{"formula": "zirconium mononitride (ZrN)", "sg": "Fm-3m, No. 225", "case": "Co diffusion via vacancies, occupying the Zr lattice site, associated with a missing Zr atom", "xc": "RPBE on r2SCAN geometries", "remark": "not checked against measurements", "solute–vacancy binding enthalpy at 0 K (positive when the pair is bound) [eV]": 0.10}
{"formula": "Al3Sc", "sg": "Pm-3m", "case": "Mn migration by the vacancy mechanism, on Al's site, paired with a vacancy of Al", "xc": "r²SCAN", "remark": "not checked against measurements", "solute–vacancy binding enthalpy at 0 K (positive when the pair is bound) [eV]": -0.05}
{"formula": "zirconium monocarbide (ZrC)", "sg": "Fm-3m, No. 225", "case": "Cu diffusion via vacancies, occupying the C lattice site, associated with a missing C atom", "xc": "optB86b-vdW on r2SCAN geometries", "remark": "not checked against measurements", "solute–vacancy binding enthalpy at 0 K (positive when the pair is bound) [eV]": 0.11}
{"formula": "titanium trialuminide (TiAl3)", "sg": "I4/mmm, No. 139", "case": "La diffusion via vacancies, occupying the Al lattice site, associated with a missing Al atom", "xc": "r²SCAN", "remark": "not checked against measurements", "solute–vacancy binding enthalpy at 0 K (positive when the pair is bound) [eV]": 1.39}
{"formula": "TaN", "sg": "P-6m2", "case": "Al migration by the vacancy mechanism, on N's site, paired with a vacancy of N", "xc": "PBEsol on r2SCAN geometries", "remark": "not checked against measurements; may not be converged with the cell's size", "solute–vacancy binding enthalpy at 0 K (positive when the pair is bound) [eV]": 0.75}
{"formula": "tantalum heminitride (Ta2N)", "sg": "P-31m, No. 162", "case": "W diffusion via vacancies, occupying the Ta lattice site, associated with a missing Ta atom", "xc": "r²SCAN", "remark": "not checked against measurements", "solute–vacancy binding enthalpy at 0 K (positive when the pair is bound) [eV]": 0.24}
{"formula": "Ti2AlN", "sg": "P63/mmc", "case": "Si migration by the vacancy mechanism, on Al's site, paired with a vacancy of Al", "xc": "r²SCAN", "remark": "not checked against measurements", "solute–vacancy binding enthalpy at 0 K (positive when the pair is bound) [eV]": 0.17}
{"formula": "hafnium mononitride (HfN)", "sg": "Fm-3m, No. 225", "case": "Zn diffusion via vacancies, occupying the Hf lattice site, associated with a missing Hf atom", "xc": "PBEsol on r2SCAN geometries", "remark": "not checked against measurements", "solute–vacancy binding enthalpy at 0 K (positive when the pair is bound) [eV]": 0.11}